First-principles data

monoclinic Zr2VN2(110) (space group C2/m), film 16.4 angstroms in thickness / HSE06 hybrid DFT / work function 2.8 eV